Calculated properties

DFT (PBEsol) predicts that Ta$_{2}$NbPC$_{2}$ (space group Pm) has a ⟨d⟩ from the C site to its 5 NNs of 2.177 Å.